We ran MACE-MPA-0 (machine-learned potential) on Mo3Cu (Immm) and found that its lowest ω_opt(Γ) (< 0 if imaginary) is 99.27 cm-1.
When ZrIr2Zn (#123) (-1.5% biaxial strain in the (110) plane) is calculated with PET-OMat-S (machine-learned potential), the lowest ω_opt(Γ) (< 0 if imaginary) is 115.7 cm-1.
When Ba4SnGe3O12 (#1) is calculated with DFT-r2SCAN, the directionally averaged hole effective mass (harmonic mean) is 3.094 m_e, the Γ-point frequency of the computational cell's topmost phonon branch is 805.0 cm-1 and the E_mix (ref. BaGeO3 and BaSnO3, both P212121) is 15.59 meV per atom.
We ran DFT-PBEsol on Cd2SiO4 (#164) and found that its lowest ω_opt(Γ) (< 0 if imaginary) is 24.05 cm-1.
When RuGa2 (#70) (at 4.5 GPa) is calculated with DFT-PBEsol, the lowest ω_opt(Γ) (< 0 if imaginary) is 83.25 cm-1.
We ran PET-MAD-S 1.6 (machine-learned potential) on RbScTeSe (#1) and found that its mean atomic volume is 30.9 Å^3/atom.
When Ba2SrZn (#99) is calculated with PET-OMAD-S (machine-learned potential), the bulk modulus B is 13 GPa.
When Co2FePb (#225) is calculated with AM05, the mean atomic volume is 13.5 Å^3/atom.